DFT (r2SCAN) gives Ge4Si3Ti (Pm, No. 6) a density of 4.346 g/cm³, a mean distance to the nearest neighbour of 2.416 Å, a lattice constant a of 5.475 Å, a lattice constant b of 3.951 Å, a lattice constant c of 7.539 Å and a β of the conventional cell of 97.98 °.

MACE-MPA-0 (machine-learned potential) gives Ti3RuCu4 (P4/mmm) an energy of formation of -0.3 eV/atom.

MACE-MPA-0 (machine-learned potential) predicts that the Ir-Rh-Al compound Ir2Rh3Al5 (P4/mmm, No. 123) has a volume of 14 Å³/atom.

DFT (r2SCAN) gives InB3N4 (P-43m) (+1% biaxial strain in the (111) plane) a volume of 8 Å³/atom.

rev-vdW-DF2 gives BaGe3Si (I4mm) (remark: doubtful: it includes the strain energy of another functional's geometry) an energy of formation of -0.2 eV/atom.

GFN1-xTB (tight binding) gives As2In6P3Sb (P3m1, No. 156) (remark: without LO-TO splitting) a top optical phonon of 348 cm-1.

DFT (r2SCAN) gives ordered W0.75Mo0.25Se2 (P-6m2, No. 187) ((0001)-plane biaxial strain: -2.4%) a calculated band gap of 1.2 eV.

DFT (LDA) gives the magnesium hafnium nitride MgHfN2 (I41/amd, No. 141) a calculated band gap of 0.7 eV.